formula  system  functional  remark  result
clean GaSb(110) surface  reaction Zn(C2H5)2(g) → ZnC2H5* + C2H5* (dissociative adsorption; ZnC2H5 goes to the Sb atom and C2H5 to the Ga atom) at two bonded surface atoms (bare Ga and bare Sb), periodic surface cell, 1.58 nm²  r2SCAN+rVV10  not checked against measurements  E_ads of the unreacted molecule (negative = bound) -0.88 eV; energy of reaction, from isolated reactants to product -1.35 eV
hydroxylated β-Ga2O3(010), with 5.8 terminal OH and 5.8 bridging OH per nm²  reaction O-H* + SiH2Cl2 → O-SiH2Cl* + HCl (first ligand exchange), 1.37 nm² cell  HSE06-D3(BJ)//r2SCAN+rVV10  not checked against measurements; includes a rearrangement of the surface; other bonds change too  binding energy of the reactant to the surface (negative if bound) -1.06 eV
SiO2(101) (α-cristobalite) with 4.9 F nm⁻²  ligand transfer F* + TiBr4 → Br* + TiFBr3, which hands Br to a top Si atom (originally bonded to 3 O and 1 F), 1.63 nm^2 surface supercell  rev-vdW-DF2//r2SCAN+rVV10  not checked against measurements  adsorption energy E_ads prior to reaction, with negative values for exothermic adsorption -0.30 eV; reaction energy from the separated reactants to the separated products 0.38 eV; E(adsorbed products) − E(separated reactants) 0.01 eV; desorption energy of the gaseous reaction product 0.37 eV
clean (-111) facet of monoclinic HfO2  reaction CCTBA → CO* + C11H10Co2O5* (dissociative adsorption), periodic surface cell, 1.31 nm²  RPBE//r2SCAN+rVV10  not checked against measurements; a more strongly bound state lies off this path  E_ads of the unreacted molecule (negative = bound) 0.65 eV
clean GaAs(111)A-(2×2) surface  reaction Zn(C2H5)2(g) → ZnC2H5* + C2H5* (dissociative adsorption; ZnC2H5 goes to the As atom and C2H5 to the Ga atom) at two bonded surface atoms (bare Ga and bare As), periodic surface cell, 1.66 nm²  HSE06-D3(BJ)//r2SCAN+rVV10  not checked against measurements  E_ads of the unreacted molecule (negative = bound) -0.79 eV; energy of reaction, from isolated reactants to product -2.19 eV
Ge(111) surface with H termination  reaction SiH3CH3(g) + H* → SiH2CH3* + H2(g) (exchange with a surface group; the two bonds swap partners) at a surface Ge atom, periodic surface cell, 1.25 nm²  RPBE//r2SCAN+rVV10  not checked against measurements  E_ads of the unreacted molecule (negative = bound) 0.14 eV; reaction energy from separated reactants to separated products 0.00 eV; reaction energy excluding product desorption (separated reactants to adsorbed products) 0.00 eV; energy cost of desorbing the gaseous product from the surface 0.00 eV
fluorinated bixbyite Y2O3(111), with 9.3 F per nm²  etch step *YF2 + HCl(g) → *YF2-Cl + H (on 1 O) (HCl splitting its H-Cl bond), at a site with one Y that starts bonded to O at 2.20, O at 2.22, O at 2.28, O at 2.33, F at 2.29 and F at 2.38 Å, 1.94 nm² cell  HSE06-D3(BJ)//r2SCAN+rVV10  not checked against measurements; the surface has many forms, and lower ones may exist  adsorption energy ΔE_ads of the unreacted species (more negative = more strongly bound) -0.37 eV; ΔE_rxn from isolated reactants to product -1.71 eV
clean GaP(110) surface  reaction Zn(C2H5)2(g) → ZnC2H5* + C2H5* (dissociative adsorption; ZnC2H5 goes to the P atom and C2H5 to the Ga atom) at two bonded surface atoms (bare Ga and bare P), slab area 1.25 nm² per cell  r2SCAN+rVV10  not checked against measurements  binding energy of the reactant to the surface (negative if bound) -1.13 eV; reaction energy ΔEr with respect to the isolated reactants -1.79 eV
single-layer MoS2 with one upper-sublayer S vacancy per 16 upper-sublayer S atoms  etch step PF3(g) → F (on 2 Mo) + PF2 (near the surface, with no covalent bond to it) (PF3 breaking its P-F bond), supercell cross-section 1.40 nm²  rev-vdW-DF2//r2SCAN+rVV10  not checked against measurements  adsorption energy ΔE_ads of the unreacted species (more negative = more strongly bound) -0.23 eV; ΔE_rxn from isolated reactants to product 1.09 eV
β-Si3N4(0001) slab with 6.0 NH2 and 6.0 NH surface sites per nm²  reaction N-Ta(NH2)(NMe2)3* + NH3 → N-Ta(NH2)2(NMe2)2* + HNMe2 (co-reactant's ligand exchange; following N-H* + Ta(NMe2)5 → N-Ta(NMe2)4* + HNMe2 and then N-Ta(NMe2)4* + NH3 → N-Ta(NH2)(NMe2)3* + HNMe2; the grafted Ta is bonded to one NH of the surface), slab area 1.50 nm² per cell  HSE06-D3(BJ)//r2SCAN+rVV10  not checked against measurements  binding energy of the reactant to the surface (negative if bound) -0.40 eV; reaction energy from separated reactants to separated products 0.01 eV; energy of reaction ΔEr at the most favourable site studied (reactants and products both separated) -0.10 eV; energy change on going from infinitely separated reactants to surface-bound products, before any desorb 0.06 eV; ΔE for desorption of the volatile product -0.05 eV
otherwise H-terminated Si(001)-(2×1)  reaction Sb(CH3)3(g) → Sb(CH3)2* + CH3* (dissociative adsorption) at neighbouring atoms of two dimers in one row (bare Si and bare Si), periodic surface cell, 2.36 nm²  rev-vdW-DF2//r2SCAN+rVV10  not checked against measurements  E_ads of the unreacted molecule (negative = bound) -1.45 eV; energy of reaction, from isolated reactants to product -2.98 eV
HfF4(100)  ligand transfer F* + SiI4 → I* + SiFI3, which hands I to a top Hf atom (originally bonded to 6 F), 1.52 nm^2 surface supercell  RPBE//r2SCAN+rVV10  not checked against measurements  adsorption energy E_ads prior to reaction, with negative values for exothermic adsorption 0.50 eV; E(adsorbed products) − E(separated reactants) 0.86 eV; energy of the separated products relative to the separated reactants, in the most stable surface configuration found 0.11 eV
Si0.5Ge0.5(100)-(2×1), with one H on each dimer atom  etch step (*Ge)(*Si)(*SiH)GeH + H2O(g) → (*Si)(*SiH)GeH(OH) + *GeH (H2O breaking the Ge-Ge back bond), at the Ge that starts bonded to H at 1.54, Si at 2.40, Si at 2.46 and Ge at 2.44 Å, whose 2.44 Å bond breaks, 1.22 nm² cell  rev-vdW-DF2//r2SCAN+rVV10  not checked against measurements; one random arrangement of the alloy  adsorption energy ΔE_ads of the unreacted species (more negative = more strongly bound) -0.23 eV; ΔE_rxn from isolated reactants to product 0.85 eV
pristine Rh(111) surface  reaction NH3 → NH2* + H* (dissociative adsorption), periodic surface cell, 0.99 nm²  r2SCAN+rVV10  not checked against measurements; r2SCAN+rVV10's magnetism here may be an artefact  E_ads of the unreacted molecule (negative = bound) -1.24 eV; energy of reaction, from isolated reactants to product -1.14 eV
clean (100) surface of MgO  ligand transfer O* + PF5 → O-PF4* + F*, which hands F to a top Mg atom (originally bonded to 5 O), 1.41 nm^2 surface supercell  RPBE//r2SCAN+rVV10  not checked against measurements  adsorption energy E_ads prior to reaction, with negative values for exothermic adsorption -1.49 eV
amorphous Ta2O5 with 4.7 OH/nm²  reaction O-Ta(NtBu)(NEt2)2* + H2O → O-Ta(NtBu)(NEt2)(OH)* + HNEt2 (co-reactant's ligand exchange; following O-H* + Ta(NtBu)(NEt2)3 → O-Ta(NtBu)(NEt2)2* + HNEt2; the grafted Ta is bonded to one O of the surface), periodic surface cell, 1.27 nm²  ωB97M-V//r2SCAN+rVV10  not checked against measurements; one patch of a glass that a learned potential made; the starting surface has a lower form  E_ads of the unreacted molecule (negative = bound) -0.72 eV; reaction energy from separated reactants to separated products -0.35 eV; reaction energy excluding product desorption (separated reactants to adsorbed products) -1.26 eV; energy cost of desorbing the gaseous product from the surface 0.91 eV
H-covered 4H-SiC(000-1)  reaction NH2(g) + H* → NH3(g) (abstraction by a radical) at a surface C atom, 0.98 nm² cell  HSE06-D3(BJ)//r2SCAN+rVV10 with a ωB97M-V cluster correction  not checked against measurements  binding energy of the reactant to the surface (negative if bound) -0.14 eV; reaction energy from separated reactants to separated products -0.36 eV; energy change on going from infinitely separated reactants to surface-bound products, before any desorb -0.57 eV; ΔE for desorption of the volatile product 0.21 eV
clean InN(10-10) surface  reaction AlCl3(g) → AlCl2* + Cl* (dissociative adsorption; AlCl2 goes to the N atom and Cl to the In atom) at two bonded surface atoms (bare In and bare N), periodic surface cell, 1.61 nm²  r2SCAN+rVV10  not checked against measurements  E_ads of the unreacted molecule (negative = bound) -3.82 eV; energy of reaction, from isolated reactants to product -4.19 eV
otherwise bare GaN(10-10)  reaction H2(g) + Cl* → H* + HCl(g) (exchange with a surface group; the molecule's H atom bonds to the surface group's Cl atom, and the rest of the molecule stays on the surface) at a surface Ga atom, H adsorbed on a neighbouring N atom, 1.32 nm² slab cell  RPBE//r2SCAN+rVV10  not checked against measurements  E_ads of the unreacted molecule (negative = bound) 0.06 eV; reaction energy from separated reactants to separated products 0.94 eV
bare AlN(0001) with a (2×2) Al adatom reconstruction  reaction AsH3(g) → AsH2* + H* (dissociative adsorption; AsH2 goes to the Al rest atom and H to the Al adatom) at an adatom and the nearest rest atom (bare Al and bare Al), slab area 1.00 nm² per cell  rev-vdW-DF2//r2SCAN+rVV10  not checked against measurements  binding energy of the reactant to the surface (negative if bound) -1.02 eV; reaction energy from infinitely separated reactants to the product, best site found -1.80 eV
hydroxylated bixbyite In2O3(111) with 3.4×10¹⁴ cm⁻² bridging OH groups  reaction O-ZnCl* + H2O → O-Zn(OH)* + HCl (co-reactant's ligand exchange; following O-H* + ZnCl2 → O-ZnCl* + HCl; the grafted Zn is bonded to one O and one OH of the surface), periodic surface cell, 1.78 nm²  HSE06-D3(BJ)//r2SCAN+rVV10  not checked against measurements  E_ads of the unreacted molecule (negative = bound) -1.25 eV; reaction energy from separated reactants to separated products 1.30 eV; energy of reaction from isolated reactants to isolated products, at the best site identified 1.17 eV
LiF(100)  ligand transfer F* + Si(CH3)3(OCH3) → OCH3* + SiF(CH3)3, which hands OCH3 to a top Li atom (originally bonded to 5 F), 1.18 nm^2 surface supercell  RPBE//r2SCAN+rVV10  not checked against measurements  adsorption energy E_ads prior to reaction, with negative values for exothermic adsorption 0.30 eV; energy of the separated products relative to the separated reactants, in the most stable surface configuration found 0.65 eV
CuCl(110)  ligand transfer Cl* + Zn(C2H5)2 → C2H5* + ZnCl(C2H5), which hands C2H5 to a top Cu atom (originally bonded to 3 Cl), 1.60 nm^2 surface supercell  r2SCAN+rVV10  not checked against measurements; the whole slab distorted, so it may not be the real surface  adsorption energy E_ads prior to reaction, with negative values for exothermic adsorption -0.88 eV; E(adsorbed products) − E(separated reactants) -0.41 eV; energy of the separated products relative to the separated reactants, in the most stable surface configuration found -0.08 eV
unpassivated, adsorbate-free Ge(001) surface, 2×1  reaction Ge2H6(g) → Ge2H5* + H* (dissociative adsorption; Ge2H5 goes to the Sn atom and H to the Ge atom) at neighbouring atoms of two dimers in one row (bare Ge and bare Sn), periodic surface cell, 2.56 nm²  RPBE//r2SCAN+rVV10  not checked against measurements  E_ads of the unreacted molecule (negative = bound) 0.21 eV; energy of reaction, from isolated reactants to product -0.43 eV